Computed values

* Pd(111) on Zr-ended SrZrO3(010) (orthorhombic perovskite structure): r2SCAN+rVV10 (remark: this method failed a lab check: a work of adhesion's change between two substrates) ideal work of separation (W<sub>sep</sub>) 1.46 J m⁻², interfacial work of adhesion (bounded above by 2γ of the metal) 1.46 J m⁻², Young's contact angle 103 degrees
* Pnma NiGe(101) on I4/mmm MoSi2(110): r2SCAN+rVV10 separation work 3.59 J m⁻², minimum distance across the interface d<sub>min</sub> 2.17 Å, Φ(film) − Φ(substrate) 0.55 eV